DFT results

At the GGA-PBEsol level, NaH6SO6F (space group R3) shows an electron effective mass of 0.64 m_0.
According to GGA-PBEsol, In2GaAlS6 (space group R3) has an electron effective mass of 0.11 m_0.
According to GFN1-xTB (tight binding), a sheet of WMoS4 (-1.5% uniaxial strain along a shortest lattice vector) has an electron effective mass of 0.51 m_0.
At the GGA-PBE level, BaGeZr2O6 (space group Pmm2) shows an electron effective mass of 1.01 m_0.
According to GGA-PBEsol, thortveitite-type In2Si2O7 (under biaxial strain of +1% in the (001) plane) has an electron effective mass of 0.35 m_0.
According to GGA-PBE, a 2D slab of Sc2SeTe2 has an electron effective mass of 0.55 m_0.
According to GGA-PBE, InGa2Al3N6 (space group Cm) ((010) plane strained biaxially by +2.4%, remaining dimensions unchanged) has an electron effective mass of 0.19 m_0.
At the GGA-PBE level, RbLaHfZrO6 (space group Cm) (+4.5% [010]/[001] shear strain) (remark: doubtful) shows an electron effective mass of 0.78 m_0.
According to GFN1-xTB (tight binding), SnSi4C5 (space group R3m) (ε_[0001] = -1.6%, uniaxial) has an electron effective mass of 0.62 m_0.
According to r²SCAN, ZnGeTi2O6 (space group R3) has an electron effective mass of 2.04 m_0.
According to LDA, HfSSe (space group P3m1) has an electron effective mass of 0.44 m_0.
At the r²SCAN level, SrCaSn2O6 (space group P4/mmm) shows an electron effective mass of 0.24 m_0.
At the GLLB-SC level, SnPbO3 (space group Amm2) (under biaxial strain of -3.6% in the (001) plane) shows an electron effective mass of 0.34 m_0.
According to GGA-PBE, Ca2Mg4AsBi3 (space group Cm) (-2.4% uniaxial strain along [001]) has an electron effective mass of 0.06 m_0.
At the LDA level, CaHf2O5 (space group Cmcm) (under biaxial strain of +0.75% in the (001) plane) shows an electron effective mass of 1.80 m_0.
At the GGA-PBE level, SnSiC2 (space group R3m) shows an electron effective mass of 0.32 m_0.